Simulation summary

AsTeS2 [P1] was studied in r²SCAN+rVV10, where its atomic volume equals 29.1 Å³ per atom. Cs2Rb4O [I4/mmm] was studied in r2SCAN, where its atomic volume equals 76.2 Å³ per atom. Within r2SCAN, Y₃Te₃S [I4₁32] is found to have an atomic volume of 29.9 Å³ per atom. Li3RhH4 [Cmcm] was studied in HSE06+D3, where its atomic volume equals 8.3 Å³ per atom.